Calculations on the reaction Ge-H* + Si3H8 → Ge-SiH3* + SiH3(SiH3) on hydrogen-passivated Si0.5Ge0.5(100)-(2×1) surface with a single H on every dimer atom (simulation cell cross-section 1.22 nm²) with r2SCAN+rVV10 (remark: one random arrangement of the alloy) yield a d_TS(Ge–Si) of the bond formed in the reaction of 2.59 Å, a d_TS(Si–H) of the bond formed in the reaction of 1.78 Å, a d_TS(Ge–H) of the bond cleaved in the reaction of 1.95 Å and a lower bound on the imaginary frequency of the transition state of 697 cm^-1.